CrAgCs2I6 (R-3m, #166) by r2SCAN+rVV10 => net magnetization 0.0 Bohr magnetons per atom
TiMnNi2Ga2 (P63/mmc) by r²SCAN => formation energy per atom -0.5 eV atom⁻¹
MgCl2 (Cmce, #64) by vdW-DF-cx => formation energy per atom -2.1 eV atom⁻¹; vs lab value: MgCl2 (CdCl2 type, R-3m): formation enthalpy = -642 kJ/mol
Ra2BaAg3P3 (P-62m) by r2SCAN+rVV10 => mass density 6.92 g/cc, decomposition energy ΔEd (compound minus competing phases) 17 meV per atom, cohesive energy 3.66 eV atom⁻¹
Al2BeV (P4/nmm, #129) by GGA-PBE => formation energy per atom -0.1 eV atom⁻¹
TlBr (R3m, #160) by HSE06 => calculated bandgap 2.8 eV; vs lab value: TlBr (Pm-3m): band gap = 2.66 eV (indirect)
PdMg5O4 (R-3m, #166) by GGA-PBE => average volume per atom 11 A^3/atom
Ga3Sc2Fe3Se12 (P63, #173) by r²SCAN => average volume per atom 25 A^3/atom